optB88-vdW run on TaVSi6C8 (Pm), +3% uniaxial strain along [100], other dimensions held finished: net moment = 0.06 μB/atom
DFT (LDA) run on GeBi2Te4 (R-3m) finished: mean electron mass = 0.12 m_e